- ordered W0.5Mo0.5Se2 in P-6m2, #187, neutral W vacancy (V_W), supercell size: 24 atoms: PBE (remark: doubtful: the moment doesn't fit the electron count, so bands are partly filled on this k-mesh) net spin moment of the cell 0.719 μB, largest spin moment on one atom 0.137 μB